Computed values

F-43m CuI (100) on an I-42d MgSiAs2 (001) substrate, fit 2 by r2SCAN+rVV10 (remark: not checked against measurements) → VBO (CuI relative to MgSiAs2) 1.13 eV, CBO (CuI relative to MgSiAs2) 1.22 eV
P-3m1 Er2O2Se (0001) on a Fm-3m Cs2TeCl6 (111) substrate by r2SCAN+rVV10 with HSE06 band edges (remark: 4f levels left out) → VBO (Er2O2Se relative to Cs2TeCl6) 2.51 eV, CBO (Er2O2Se relative to Cs2TeCl6) 2.29 eV
Pmc2_1 AlInN2 (100) [wurtzite (11-20)] on a P6_3/mmc WSe2 (0001) substrate by r2SCAN+rVV10 with HSE06 band edges → VBO (AlInN2 relative to WSe2) -0.43 eV, CBO (AlInN2 relative to WSe2) 0.67 eV
Pnnm OsAs2(101) on I-42m Cu2CdSnTe4(001) by r2SCAN+rVV10 with HSE06 band edges → VBO (OsAs2 relative to Cu2CdSnTe4) -0.35 eV, CBO (OsAs2 relative to Cu2CdSnTe4) 0.39 eV